First-principles data

| formula | system | method | remark | result |
|---|---|---|---|---|
| the gas-phase protolysis Rh(Me-amd)(CO)2 + CH3OH → Rh(CH3O)(CO)2 + HMe-amd | HMe-amd: N,N'-dimethylacetamidine, Me-amd: N,N'-dimethylacetamidinate | r2SCAN-D4//ωB97X-D3(BJ) | the same calculation in ωB97M-V missed its lab check on transition metals' reaction enthalpies | reaction enthalpy at 298 K 115.9 kJ/mol |
| gas-phase reaction MoOF4 + SiH(OSiH3)3 → Mo(Si(OSiH3)3)(OH)F4 | second reactant: a molecular model of a hydride; surface modeled: silica | r2SCAN-D4//ωB97X-D3(BJ) | not checked against measurements; a species has a lower, rearranged form | reaction enthalpy at 298 K 97.4 kJ/mol |
| gas-phase reaction Sc(acac)3 → Sc(acac)2 + acac | acac: acetylacetonate | optB88-vdW//PBE0-D3(BJ) | not checked against measurements | reaction enthalpy at 298 K 415.6 kJ/mol |
| gas-phase abstraction from NbI5 by CH3 to form NbI4 and CH3I | - | PBE0-D3(BJ)//ωB97X-D3(BJ) | the same calculation in ωB97M-V missed its lab check on transition metals' reaction enthalpies | reaction enthalpy at 298 K -104.8 kJ/mol |
| gas-phase reaction ZrCl3(NiPr2) → ZrHCl3 + iPrN=CMe2 | - | ωB97M(2)//PBE0-D3(BJ) | not checked against measurements | reaction enthalpy at 298 K 226.2 kJ/mol |
| gas-phase reaction Mo(NEtMe)5 → MoH(NEtMe)4 + MeN=CHMe | - | PBE0-D3(BJ) | not checked against measurements | reaction enthalpy at 298 K 102.4 kJ/mol; reaction entropy at 298 K and 1 bar 201 J/(mol K) |
| the gas-phase reaction Sn(OiPr)4 → SnH(OiPr)3 + Me2CO | - | ωB97M-V//PBE0-D3(BJ) | not checked against measurements | reaction enthalpy at 298 K 81.4 kJ/mol; Gibbs energy of reaction at 298 K and 1 bar 17 kJ/mol; Gibbs energy of reaction at 500 K and 1 bar -29 kJ/mol; Gibbs energy of reaction at 700 K and 1 bar -74 kJ/mol |
| the gas-phase reaction NbEt5 + NH3 → NbEt4(NH2) + C2H6 | - | PBE0-D3(BJ) | not checked against measurements | reaction enthalpy at 298 K -97.6 kJ/mol; reaction entropy at 298 K and 1 bar 9 J/(mol K) |
| gas-phase reaction Sc(N(CH3)2)3 → Sc(N(CH3)2)2(CH3N) + CH3 | - | r2SCAN+rVV10//PBE0-D3(BJ) | not checked against measurements | reaction enthalpy at 298 K 303.7 kJ/mol |
| gas-phase ligand-exchange reaction SiF4 + SiH2Cl2 → SiClF3 + SiH2ClF | - | PW6B95-D3(BJ)//ωB97X-D3(BJ) | not checked against measurements | reaction enthalpy at 298 K 10.7 kJ/mol |
| the gas-phase reaction SiI4 → SiI2 + I2 | - | RPBE//PBE0-D3(BJ) | not checked against measurements | reaction enthalpy at 298 K 220.3 kJ/mol |
| gas-phase reaction Pt(CH3)2(cod) → Pt(cod) + C2H6 | cod: 1,5-cyclooctadiene | r2SCAN-D4//PBE0-D3(BJ) | not checked against measurements | reaction enthalpy at 298 K 198.9 kJ/mol |
| gas-phase abstraction Ir(MeCp)(chd) + CH3 → Ir(cyclo[CH2CHCHCHCHCH])(MeCp) + CH4 | chd: 1,3-cyclohexadiene | r2SCAN-D4//ωB97X-D3(BJ) | the same calculation in ωB97M-V missed its lab check on transition metals' reaction enthalpies | reaction enthalpy at 298 K -67.5 kJ/mol |
| gas-phase reaction CO → C + O | - | RPBE//PBE0-D3(BJ) | not checked against measurements | reaction enthalpy at 298 K 1069.7 kJ/mol |
| gas-phase reaction Hf(NMe2)4 + H2O → Hf(NMe2)3(OH) + HNMe2 | - | r2SCAN-D4//PBE0-D3(BJ) | not checked against measurements | reaction enthalpy at 298 K -61.9 kJ/mol |
| gas-phase reaction SiCl(CH3)3 + Si(NH2)(OSiH3)3 → Si(CH3)3(NH2) + SiCl(OSiH3)3 | second reactant: a molecular model of an amino group on oxide; surface modeled: silicon oxynitride | CCSD(T)//ωB97X-D3(BJ) | not checked against measurements | reaction enthalpy at 298 K 24.8 kJ/mol |